Simulation summary

- a-Si3N4 with 4.3 NH2/nm² and 4.3 NH/nm², reaction N-H* + MoO2Br2 → N-MoO2Br* + HBr at a full inhibitor layer of acetic acid (bound by AcOH + NH2* → C2H3O2* + NH3; 4.3 per nm²), less one molecule per cell,, 1.16 nm² cell: r2SCAN+rVV10 (remark: one patch of a glass that a learned potential made; the slab has a lower form) Bader charge of the reacting N atom at the transition state -1.97 e, Bader charge of the reacting H atom at the transition state 0.29 e, Bader charge of the reacting Mo atom at the transition state 2.51 e, Bader charge of the reacting Br atom at the transition state -0.38 e
- two-layer vdW heterostructure stacked AbA BaB with MoSe2 beneath H-WSTe (S-W-Te from the bottom), sites lettered from the bottom, anions in capitals, strained to a common lattice: optB86b-vdW (remark: not checked against measurements) valence band maximum relative to the vacuum above -3.881 eV, conduction band minimum relative to the vacuum above -3.226 eV
- HF2⁻-mediated Si–N bond breaking in the Si(OH)3-NHSiH3 cluster model of silicon nitride in water, 3 further explicit waters, etchant at 1 mol/L, an alternative to the lowest path found, associative path: ωB97M-V/SMD//B3LYP-D4 (remark: this method missed its lab check; ωB97M-V's Si-N barriers are far below those from measured etch rates) Gibbs energy barrier at 25 °C (largest rise from the reactants or any minimum reached first) 63.7 kJ/mol
- single Zr adatom on C49 ZrSi2(001) with mixed Si/Zr termination, ideal cut: DFT (r2SCAN) (remark: this method missed its lab check on pure metals' adatoms; its lowest form is Zr on Si's site plus Si adatom; a lower path may exist; uses lower magnetic states in which it wasn't relaxed; this ideal face wouldn't be stable in equilibrium) migration barrier (along [100]) 1.23 eV, activation energy of diffusion, formation plus migration (along [100], stoichiometric crystal at 300 °C) 3.26 eV, migration barrier counted from the lowest metastable state on its path (along [100]) 1.11 eV, saddle-point energy relative to the unreconstructed defect (along [100]) 1.16 eV, migration barrier (across [100]) 3.27 eV, activation energy of diffusion, formation plus migration (across [100], stoichiometric crystal at 300 °C) 5.30 eV